## Ag3Al [Cmmm], on the lattice of Zn3Al
DFT-PBEsol results
electronic DOS in a window of about ±0.2 eV centered on the Fermi energy: 0.271 states/eV per atom
free-carrier plasma energy averaged over all directions: 7.970 eV
ρ_0λ averaged over transport directions: 9.226 10⁻¹⁶ Ω m²

## GeSi3C6 [Cm]
DFT-PBEsol results
electronic DOS in a window of about ±0.2 eV centered on the Fermi energy: 0.167 states/eV per atom
G_H: 160.0 GPa
polycrystalline Young's modulus (Hill): 382.9 GPa
ν_H: 0.197
longitudinal wave speed c_L in a polycrystal: 10.39 km/s
transverse acoustic velocity v_T in polycrystalline form: 6.386 km/s